First-principles data

Calculations on a neutral Ga vacancy (VGa) (site 5 of 8) in a sheet of Ga$_4$Te$_2$SeS (32-atom supercell, referenced to the pure elements) with TM (remark: doubtful: it includes the strain energy of another functional's geometry) yield an E$_f$ of 2.34 eV.
Calculations on a neutral Ti vacancy (VTi) (site 1 of 2) in Ti$_3$ZnO (Cmcm, orthorhombic) (30-atom supercell, referenced to the pure elements) with hybrid DFT (HSE06) (remark: doubtful: it includes the strain energy of another functional's geometry) yield an E$_f$ of 2.35 eV.
Calculations on a neutral Mg vacancy (VMg) (20-fold site) in Mg$_3$Ag$_2$Al$_7$ (R$\bar{3}$m, rhombohedral) (48-atom supercell, referenced to the pure elements) with DFT-PBEsol (remark: doubtful) yield an E$_f$ of 1.15 eV.
Calculations on a neutral Pd vacancy (VPd) (next to 8 Pd and 4 Zr) in ZrPd$_6$Ga (P4/mmm, tetragonal) (32-atom supercell, referenced to the pure elements) with DFT-PBEsol yield an E$_f$ of 2.18 eV.
Calculations on the neutral F interstitial ($\mathrm{F_{i}}$) in Pb$_2$SeTe (Pmmn, orthorhombic) (32-atom supercell, referenced to the pure elements) with DFT (LDA) (remark: doubtful: it includes the strain energy of another functional's geometry) yield an E$_f$ of -2.54 eV.
Calculations on a neutral Ag interstitial in Pd2AgSn (P4/mmm) (32-atom cell, from the pure elements) with DFT-PBEsol (remark: doubtful: a label or description may not fit the structure that was computed) yield an E$_f$ of 3.53 eV.
Calculations on the neutral N interstitial ($\mathrm{N_{i}}$) in Ca$_2$Ni$_3$CuSi$_2$ (P3m1, trigonal) (32-atom supercell, referenced to the pure elements) with SevenNet-0 (machine-learned potential) yield an E$_f$ of -0.23 eV.
Calculations on a neutral Zn vacancy (site 2 of 4) in HfZr3Zn8 (P3m1) (36-atom cell, from the pure elements) with DFT (r2SCAN) yield an E$_f$ of 2.12 eV.
With hybrid DFT (HSE06), we obtain for a neutral Ti vacancy (VTi) (next to 1 C, 2 N and 3 O) in Ti$_6$CN$_2$O$_3$ (P$\bar{1}$, triclinic) (36-atom supercell, referenced to the pure elements) (remark: doubtful: it includes the strain energy of another functional's geometry) an E$_f$ of 1.43 eV.
Calculations on a neutral Ag-on-Li antisite (site 2 of 2) in Li2AgMnCl6 (P1) (30-atom cell, from the pure elements) with MACE-MPA-0 (machine-learned potential) yield an E$_f$ of 2.74 eV.
With DFT (r2SCAN), we obtain for a neutral Ca vacancy (VCa) in Ca$_2$RhZn$_3$ (R$\bar{3}$m, rhombohedral) (24-atom supercell, referenced to the pure elements) an E$_f$ of 1.10 eV.
Calculations on a neutral native In interstitial ($\mathrm{In_{i}}$) in In$_3$Al$_2$N$_5$ (Imm2, orthorhombic) (30-atom supercell, referenced to the pure elements) with hybrid DFT (HSE06) (remark: doubtful: it includes the strain energy of another functional's geometry) yield an E$_f$ of 8.17 eV.
Calculations on a neutral native Zn interstitial ($\mathrm{Zn_{i}}$) in La$_2$Pd$_5$Zn$_2$ (P4/mmm, tetragonal) (36-atom supercell, referenced to the pure elements) with SOGGA (remark: doubtful: it includes the strain energy of another functional's geometry) yield an E$_f$ of 0.45 eV.
Calculations on a neutral C vacancy (VC) (site 3 of 3) in Sn$_3$Si$_4$C$_3$ (P1, triclinic) (30-atom supercell, referenced to the pure elements) with DFT-PBEsol yield an E$_f$ of 0.54 eV.
With SevenNet-l3i5 (machine-learned potential), we obtain for a neutral O vacancy (VO) (site 2 of 2) in Sr$_3$RuO$_6$ (R$\bar{3}$, rhombohedral) (40-atom supercell, referenced to the pure elements) an E$_f$ of 1.97 eV.
With MACE-MPA-0 (machine-learned potential), we obtain for a neutral Cu-on-Ir antisite defect (CuIr) in IrCuO$_4$ (I4$_1$md, tetragonal) (24-atom supercell, referenced to the pure elements) an E$_f$ of 2.40 eV.
Calculations on a neutral S vacancy (VS) (next to 4 Cd) in Cd$_2$ZnS$_2$Se (Cm, monoclinic) (24-atom supercell, referenced to the pure elements) with DFT (r2SCAN) yield an E$_f$ of 2.63 eV.
With DFT (r2SCAN), we obtain for a neutral Sc vacancy (VSc) in ScBiO$_3$ (R$\bar{3}$, rhombohedral) (30-atom supercell, referenced to the pure elements) an E$_f$ of 10.40 eV.
With DFT-PBEsol, we obtain for a neutral W-on-Ti antisite defect (WTi) in TiW$_2$Mo$_4$Al (R$\bar{3}$m, rhombohedral) (32-atom supercell, referenced to the pure elements) an E$_f$ of 0.26 eV.
With PET-OMAD-S (machine-learned potential), we obtain for a neutral Nb vacancy (site 3 of 3) in ZrNb5N6 (P-6m2) (48-atom cell, from the pure elements) an E$_f$ of 1.94 eV.
With hybrid DFT (HSE06), we obtain for a neutral Ti vacancy (VTi) (next to 2 C and 3 O) in Ti$_8$C$_4$O$_3$ (C2/m, monoclinic) (30-atom supercell, referenced to the pure elements) (remark: doubtful: it includes the strain energy of another functional's geometry) an E$_f$ of 2.78 eV.
Calculations on a neutral Cd vacancy (VCd) (site 6 of 6) in MgCd$_6$Se$_6$Te (R3m, rhombohedral) (42-atom supercell, referenced to the pure elements) with TM (remark: doubtful: it includes the strain energy of another functional's geometry) yield an E$_f$ of 3.36 eV.
Calculations on a neutral Sn vacancy (VSn) in SnZnSe$_2$ (P6$_3$mc, hexagonal) (32-atom supercell, referenced to the pure elements) with OFR2 (remark: doubtful: it includes the strain energy of another functional's geometry) yield an E$_f$ of 1.85 eV.
With hybrid DFT (HSE06), we obtain for a neutral Ge vacancy (VGe) (site 2 of 2) in Mo$_{12}$PtGe$_3$ (Pmmm, orthorhombic) (32-atom supercell, referenced to the pure elements) (remark: doubtful: it includes the strain energy of another functional's geometry) an E$_f$ of 3.83 eV.